DFT results

SiO₂-LAU at T = 225 K and p = 2 bar by PBE-D3(BJ) => ΔE vs. quartz 11.5 kJ/mol per T